## α-cristobalite SiO2(101) with 4.9 single silanols per nm², band of the antisymmetric C-H stretch of CH3 bonded to N (the lower in wavenumber of 2 such; 6 modes per cell) at the reacting site after the step O-Mo(NMe2)3* → O-MoH(NMe2)2* + MeN=CH2 (earlier: Mo(NMe2)4 binds at O-H and loses NMe2 as HNMe2), 1.6 nm² cell
rev-vdW-DF2 results
remark: not checked against measurements; the product may have lower forms
out-of-plane IR intensity per cell: 30 km/mol